We ran rev-vdW-DF2 on C1 O1 S1 [No. 160] (under 1.5 GPa) and found that its lowest optical phonon at the zone centre (negative if imaginary) is 134.6 cm⁻¹.
We ran DFT-PBEsol on AlBiO3 [P-3m1] and found that its theoretical band gap is 1.37 eV.
When Ba1 Hf2 O6 Sn1 [No. 25] is calculated with SevenNet-l3i5 (machine-learned potential), the volume is 14.7 Å³/atom.
When Bi1 Cr1 Ni6 [No. 123] is calculated with MACE-MPA-0 (machine-learned potential), the volume is 12.6 Å³/atom.
When Fe1 S6 V2 [No. 12] (uniaxial strain ∥ [010]: +2%) is calculated with optB88-vdW, the density of states within about 0.2 eV of the Fermi level is 0.412 states/eV per atom.
We ran OFR2 on Mg4 Ni1 Sc5 [No. 123] (remark: doubtful: it includes the strain energy of another functional's geometry) and found that its energy of formation is -0.13 eV/atom.
When Al5 Co2 Ni1 Pt2 [No. 38] (uniaxial strain ∥ [010]: -1.2%) is calculated with DFT-PBEsol, the lattice constant a is 2.983 Å, the lattice constant b is 4.103 Å, the lattice constant c is 20.67 Å, the density is 9.212 g/cm³, the mean distance to the nearest neighbour is 2.477 Å and the shortest distance from Pt to its first shell of neighbours is 2.538 Å.
When Co2 Mo3 Ni1 Si3 [No. 156] (uniaxial strain ∥ [1-100]: -2%) is calculated with DFT-PBEsol, the volume is 13.9 Å³/atom.
We ran PET-OMAD-S (machine-learned potential) on B1 Ga2 Mn2 Y2 [No. 12] (-0.5% isotropic strain within the (100) plane) and found that its energy relative to the unstrained cell is 0.610 meV/atom and its mean in-plane stress, positive in tension is -0.975 GPa.
When B1 Ga1 In2 P4 [No. 121] is calculated with DFT-r2SCAN, the energy of formation is -0.26 eV/atom.
When As3 Pb2 Sb3 Sn1 Zn3 [No. 8] is calculated with PET-MAD-S 1.6 (machine-learned potential), the lowest optical phonon at the zone centre (negative if imaginary) is 36.76 cm⁻¹.
When Mn1 Se4 Ti1 [No. 12] is calculated with DFT-PBEsol, the density of states within about 0.2 eV of the Fermi level is 0.386 states/eV per atom, the spin polarisation near the Fermi level is 29.11 % and the largest spin moment on one atom is 3.272 μB.
When N3 V1 Zr2 [No. 71] is calculated with DFT-PBEsol, the longest distance from Zr to its first shell of neighbours is 2.270 Å.
When C1 Ge2 Si7 [No. 160] is calculated with DFT-PBEsol, the theoretical band gap is 0.00 eV.
We ran DFT-r2SCAN on MgSc2ZrO6 [R3] and found that its energy of formation is -3.64 eV/atom.
When Hf1 N2 Pb1 [No. 129] is calculated with DFT-HSE06 (remark: doubtful: two programs disagree under PBEsol), the theoretical band gap is 1.27 eV.
When niccolite (NiAs) (+3% isotropic strain within the (10-10) plane) is calculated with DFT-r2SCAN (remark: without LO-TO splitting), the top optical phonon is 248 cm-1.
We ran DFT-HSE06 on S1 Se3 Sn5 Te1 [No. 107] (uniaxial strain ∥ [001]: -1%) and found that its mean transverse strain is 0.058 %.
We ran DFT (LDA) on MnTe [P63/mmc] (+2% biaxial strain in the (0001) plane) and found that its net moment is 0.00 μB/atom.
When Cu2 Se4 Si1 [No. 121] (under biaxial strain of +2.4% in the (110) plane, other dimensions fixed) is calculated with SevenNet-0 (machine-learned potential), the energy relative to the unstrained cell is 6.269 meV/atom and the mean in-plane stress, positive in tension is 1.688 GPa.
When Ba1 Ca1 Mn1 O4 [No. 107] (uniaxial strain ∥ [001]: +0.5%) is calculated with DFT-r2SCAN (remark: doubtful), the mean electron mass is 0.41 m_e.
We ran PET-OMat-S (machine-learned potential) on Cr1 H6 Li3 [No. 12] (remark: without LO-TO splitting) and found that its top optical phonon is 1755 cm-1.
When S6 Te2 V1 W3 [No. 44] is calculated with HSE06+D3(BJ), the volume is 18.0 Å³/atom.
We ran PET-OMat-S (machine-learned potential) on ordered Mg0.25Zn0.75Se [No. 8] and found that its lowest optical phonon at the zone centre (negative if imaginary) is 53.13 cm⁻¹.